| crystal | space group | case | functional | remark | result |
|---|---|---|---|---|---|
| NaGaSi$_2$O$_6$ | C2/c, #15 | - | r2SCAN | - | LTC in the direction of easiest heat flow at room temperature from the phonon Boltzmann equation at the r2SCAN level 9.30 W/(m K); r2SCAN isotope effect P = (κ$_{pure}$ − κ$_{nat}$)/κ$_{nat}$ on the lattice thermal conductivity at room temperature 0.32 % |
| MgBeSn$_2$As$_4$ | I$\bar{4}$, #82 | - | r2SCAN+rVV10 | - | LTC in the direction of easiest heat flow at room temperature from the phonon Boltzmann equation at the r2SCAN level 16.46 W/(m K) |
| Al$_2$SbAs | I$\bar{4}$2d, #122 | - | r2SCAN+rVV10 | - | LTC in the direction of easiest heat flow at room temperature from the phonon Boltzmann equation at the r2SCAN level 42.79 W/(m K) |
| NaMn$_2$(PO$_4$)(P$_2$O$_7$) | C2/c, #15 | temperature: 300 | r2SCAN | without scattering by spins | LTC in the direction of easiest heat flow at room temperature from the phonon Boltzmann equation at the r2SCAN level 2.03 W/(m K); isotopically pure average lattice thermal conductivity at room temperature (r2SCAN, BTE) 1.56 W/(m K); κ$_L$ along a at room temperature (BTE, r2SCAN) 1.05 W/(m K); phonon thermal conductivity along b at room temperature from r²SCAN Boltzmann transport calculations 1.84 W/(m K); r2SCAN BTE lattice thermal conductivity along c at room temperature 2.03 W/(m K) |